Simulation summary

TiO2, (100) film, about 14 Å thick; PBE; CBM depth below vacuum 5.34 eV
In2AlAs2Sb (No. 44), (010) face, 4.3 Å film; LDA; CBM depth below vacuum 4.03 eV
CuSi2P3 (No. 156), (11-20) face, 3.8 Å film; LDA; CBM depth below vacuum 4.52 eV
ordered In0.5Ga0.5S0.5Se0.5 (No. 160), sheet, 1 layer; r²SCAN+D3(BJ) (remark: doubtful); CBM depth below vacuum 4.34 eV
sodium tetraselenophosphate (Na3PSe4) (No. 114), (100) face, 7.4 Å film; PBE; CBM depth below vacuum 3.66 eV
CdI2-type hafnium(IV) sulfide, sheet, 1 layer; HSE06@PBE; CBM depth below vacuum 4.76 eV
dilithium metasilicate (Li2SiO3) (No. 36), (110) face, 14.0 Å film; PBEsol+D3; CBM depth below vacuum 1.33 eV
ordered Sc0.5In0.5N (No. 123), (110) face, 9.1 Å film; PBEsol; CBM depth below vacuum 3.79 eV
Al2GaP2As (No. 44), (010) face, 17.6 Å film; PBEsol; CBM depth below vacuum 4.44 eV
ordered W0.5Mo0.5S2 (No. 12), sheet, 2 layers; HSE06@PBE; CBM depth below vacuum 3.74 eV
CdZn2SSe2 (No. 8), (010) face, 6.1 Å film; LDA; CBM depth below vacuum 4.29 eV
In3Al2GaP3As3 (Cm), (010) surface, 6.1 Å film; PBEsol; CBM depth below vacuum 4.79 eV
2H-tungsten(IV) telluride, sheet, 4 layers; HSE06@PBE; CBM depth below vacuum 3.39 eV
hexagonal tungstic oxide (No. 191), (11-20) face, 12.3 Å film; HSEsol; CBM depth below vacuum 6.48 eV; vs measured: WO3 (P21/c): electron affinity 6.4 eV
ordered Ge0.5Si0.5O2 (No. 13), (001) face, 9.3 Å film; PBE; CBM depth below vacuum 4.31 eV
tantalum(V) oxide (Ta2O5) (No. 59), (010) face, 19.7 Å film; PBE; CBM depth below vacuum 4.43 eV; vs measured: Ta2O5 (phase not stated): electron affinity 3.3 eV
MgScAlO4 (R3m), (11-20) surface, 4.9 Å film; HSE06; CBM depth below vacuum 1.70 eV
Sb2STe2 (No. 160), sheet, 2 layers; HSE03 (remark: doubtful); CBM depth below vacuum 3.87 eV
Ga3PAs2 (Imm2), (100) surface, 3.9 Å film; HSE06@PBE; CBM depth below vacuum 3.42 eV
In2SeS (P-3m1), sheet, 1 layer; r²SCAN+D3(BJ) (remark: doubtful); CBM depth below vacuum 4.26 eV
strontium monosulfide (SrS), (001) film, about 12 Å thick; PBEsol; CBM depth below vacuum 1.61 eV
Janus SnSSe (P3m1), sheet, 2 layers; rev-vdW-DF2 (remark: doubtful); CBM depth below vacuum 5.81 eV
chalcopyrite copper indium selenide (No. 122), (110) face, 8.3 Å film; PBEsol+D3(BJ); CBM depth below vacuum 4.49 eV; vs measured: CuInSe2 (chalcopyrite, I-42d): electron affinity 4.6 eV (p-type)
delafossite silver aluminium oxide (No. 166), (11-20) face, 4.3 Å film; LDA; CBM depth below vacuum 4.11 eV
β-trisilicon tetranitride (No. 176), (0001) face, 5.8 Å film; PBE0@PBE; CBM depth below vacuum 2.98 eV; vs measured: Si3N4 (amorphous): electron affinity 2.1 eV
SnO2 (P3121), (0001) surface, 8.3 Å film; PBE+D3(BJ); CBM depth below vacuum 5.44 eV; vs measured: SnO2 (P42/mnm): electron affinity 4.8 eV
ordered PbS0.8Se0.2 (No. 12), (010) face, 8.6 Å film; rSCAN; CBM depth below vacuum 3.31 eV
Sn2GeSe6 (No. 162), sheet, 1 layer; PBEsol+D3(BJ); CBM depth below vacuum 5.33 eV
diamond cubic Si (Fd-3m), (110) surface, 15.4 Å film, hydrogen-capped; PBEsol; CBM depth below vacuum 3.86 eV
boron nitride (BN), B-site Sn in a sheet, under +1.6% of biaxial strain in its plane, 1 in 16; PBEsol (remark: doubtful); CBM depth below vacuum 4.75 eV
InGaAlAs3 (No. 44), (100) face, 8.3 Å film; PBE+D3; CBM depth below vacuum 3.94 eV
sinoite (disilicon dinitride oxide), (010) face, 11.0 Å film; PW91; CBM depth below vacuum 3.46 eV